Calculated properties

DFT-r2SCAN predicts that FeZn₂Al₆ (No. 189) (+1% biaxial strain parallel to (0001), zero out-of-plane strain) has an average distance from each atom to its closest neighbor of 2.538 Å, a shortest bond length from Fe to its first coordination sphere of 2.435 Å and a first-shell Fe bond distance (max.) of 2.598 Å.
DFT-r2SCAN gives ZrTi₄Se₁₀ (No. 164) an electronic density of states near the Fermi level (within about 0.4 eV) of 0.289 states/eV per atom.
DFT-r2SCAN predicts that Mg₄La₄BiP₃O₂ (No. 38) has a Θ_D (elastic) of 367.3 K.
PET-OMat-S (machine-learned potential) predicts that Sc₂Hf₅ZrN₈ (No. 139) (2 GPa) has an average volume per atom of 12 Å3/atom.
DFT-r2SCAN predicts that Co₄Cu₅Ni (No. 10) (ε_[100] = +1.6%, uniaxial) has an electronic density of states near the Fermi level (within about 0.2 eV) of 0.655 states/eV per atom, an electron spin polarization in an energy window around E_F of -55.04 %, a highest spin moment of any atom of 1.935 μB, an E_strained − E_unstrained of 1.731 meV per atom and a uniaxial stress (tension positive) of 3.233 GPa.
SevenNet-l3i5+D3(BJ) (machine-learned potential) gives YAlN₂ (No. 12) an average volume per atom of 12 Å3/atom.
DFT-r2SCAN gives NbS (No. 187) (+2% biaxial strain parallel to (101̄0), zero out-of-plane strain) an average distance from each atom to its closest neighbor of 2.554 Å, a shortest bond length from Nb to its first coordination sphere of 2.554 Å and a first-shell Nb bond distance (max.) of 2.565 Å.
DFT-r2SCAN gives Mn₃Sn₂Se₂ (No. 166) (AFM stacking of FM (0001) layers) a net magnetic moment μ of 0.0 μB/atom.